First-principles data

Compound, Symmetry, System, Method, Remark, Result
β-Si₃N₄(0001) termination carrying 6.0 NH₂ + 6.0 NH per nm², -, "C atom (in C10H14IrO4; bonded to O and 2 C; one of 4 alike) of the adsorbed product of the step N-H* + Ir(acac)3 → N-Ir(acac)2* + Hacac, adsorbed at an areal density of 0.67/nm²", r²SCAN+rVV10, the product may have lower forms, "d(C–O) 1.27 Å; smallest bonded C–C distance 1.40 Å; longest C-C bond distance 1.50 Å; height along the surface normal, measured from the adsorbate-free slab's topmost heavy atom 3.7 Å"
hafnium dioxide, "Pca2₁, No. 29", "C_O–Sc_Hf complex, net charge -1, oxygen site of coordination number 3, defect symmetry C1", RPBE at r²SCAN's lattice, the structure may be metastable in r2SCAN, C–O bond length at the defect 1.554 Å
bare Ru(0001), -, "C atom (in C8H8O2Ru; bonded to O and Ru, and to 3 Ru of the surface; one of 2 alike) of reacted tricarbonyl(1,3-cyclohexadiene)ruthenium (split into C8H8O2Ru (on Ru) and CO (on Ru)), coverage 0.99 per nm²", r²SCAN+rVV10, other products may be lower, "d(C–O) 1.24 Å; d(C–Ru) 2.01 Å; minimum adsorbate–substrate bond length d(C–Ru) 2.13 Å; largest C(adsorbate)–Ru(surface) bond distance 2.37 Å; height along the surface normal, measured from the adsorbate-free slab's topmost heavy atom 1.7 Å"
pristine (010) facet of Pnma NiSi (smallest lattice constant b), -, "C atom (in CO; bonded to O, and to Ni of the surface) of reacted Mo(CO)6 (split into C5MoO5 (on Ni and Si) and CO (on Ni)), adsorbed at an areal density of 0.89/nm²", r²SCAN+rVV10, "the thin slab distorts; the surface is metastable, as it has a lower form; other products may be lower", "d(C–O) 1.14 Å; adsorbate–surface C–Ni bond length 1.78 Å; height along the surface normal, measured from the adsorbate-free slab's topmost heavy atom 2.0 Å"
H–Si(100)(2×1) with one Si–H bond per dimer atom, -, "C atom (in CO; bonded to O, and to 2 Si of the surface) of reacted CO (inserted into a surface Si-Si bond), adsorbed at an areal density of 0.85/nm²", r²SCAN+rVV10, other products may be lower, "d(C–O) 1.21 Å; adsorbate–surface C–Si bond length 1.96 Å; height along the surface normal, measured from the adsorbate-free slab's topmost heavy atom 1.1 Å"
bare MgO (100) substrate, -, "C atom (bonded to 2 O, and to O of the surface) of intact adsorbed CO2, adsorbed at an areal density of 0.71/nm²", r²SCAN+rVV10, -, "d(C–O) 1.24 Å; adsorbate–surface C–O bond length 1.43 Å; height along the surface normal, measured from the adsorbate-free slab's topmost heavy atom 1.5 Å"
alpha-quartz silicon dioxide, -, "Cᵢ, q = 0, point group C1", r2SCAN meta-GGA, -, C–O bond length at the defect 1.231 Å; net integrated spin magnetization 0 Bohr magnetons
Mo(110) surface with a 1/2 ML (2×1) oxygen overlayer in threefold sites, -, "C atom (bonded to O and Mo, and to 3 Mo of the surface) of intact adsorbed Mo(CO)6, adsorbed at an areal density of 0.89/nm²", r²SCAN+rVV10, "at best metastable, as a reacted form is lower", "d(C–O) 1.29 Å; d(C–Mo) 2.31 Å; minimum adsorbate–substrate bond length d(C–Mo) 2.02 Å; largest C(adsorbate)–Mo(surface) bond distance 2.44 Å; height along the surface normal, measured from the adsorbate-free slab's topmost heavy atom 0.5 Å"
"Si0.5Ge0.5(100), with OH on each dimer's Si and H on its Ge, on alternate sides of the row", -, "C atom (in C5H8O2; bonded to O and 2 C, and to Ge of the surface) of reacted acetylacetone (enol) (inserted into a surface Ge-Si bond), coverage 0.82 per nm²", r²SCAN+rVV10, one random arrangement of the alloy; other products may be lower, "d(C–O) 1.44 Å; smallest bonded C–C distance 1.50 Å; longest C-C bond distance 1.52 Å; adsorbate–surface C–Ge bond length 2.04 Å; height along the surface normal, measured from the adsorbate-free slab's topmost heavy atom 0.2 Å"
"amorphous Si2N2O with 1.7 NH2, 3.4 OH and 3.4 NH per nm²", -, "C atom (in C5HF6O2, which has no bond to the surface; bonded to O and 2 C; one of 2 alike) of reacted hexafluoroacetylacetone (enol) (split into C5HF6O2 (with no bond to the surface) and H (on N)), adsorbed at an areal density of 0.85/nm²", r²SCAN+rVV10, "one small patch, and a learned potential made the glass; the surface is metastable, as it has a lower form; other products may be lower", "d(C–O) 1.26 Å; smallest bonded C–C distance 1.39 Å; longest C-C bond distance 1.54 Å; height along the surface normal, measured from the adsorbate-free slab's topmost heavy atom 1.2 Å"
monoclinic ZrO2, P21/c, "C on O's site next to Cl on O's site, charge +3, at a 3-fold site of O, C1 symmetry", HSE06 at r²SCAN's lattice, -, smallest bond length r(C–O) at the defect centre 1.431 Å
bare TiN (100) substrate, -, "C atom (bonded to O and W, and to Ti of the surface) of intact adsorbed W(CO)6, adsorbed at an areal density of 0.86/nm²", r²SCAN+rVV10, -, "d(C–O) 1.24 Å; d(C–W) 2.23 Å; adsorbate–surface C–Ti bond length 2.13 Å; height along the surface normal, measured from the adsorbate-free slab's topmost heavy atom 1.9 Å"